{"compound": "HfTaZr6Si8", "space_group": "Pm, no. 6", "method": "r2SCAN meta-GGA", "remark": "doubtful: it includes the strain energy of another functional's geometry", "energy of mixing from HfZr3Si4 and TaZr3Si4 in the Pm structure [meV/atom]": -0.605}